Simulation summary

[DD-PBE0 on HSE06 geometries] 4H-SiC in P63mc, hexagonal, Fe interstitial defect, 4H phase, net charge 0, total spin 1, nearly C_3v-symmetric defect: net spin on all the C atoms = 0.38 electrons, net spin on all the Fe atoms = 1.55 electrons, net spin on all the Si atoms = 0.06 electrons